DFT results

* Suzuki phase F8Li6Mg, -1% biaxial strain parallel to (110): PBEsol calculated E_g (direct) 8.457 eV
* N2PbTi (#166): WC near-Fermi-level density of states (DOS, window half-width ≈ 0.2 eV) 0.159 states/eV per atom, mean magnitude of the group velocity on the Fermi surface 2.996 10⁵ m/s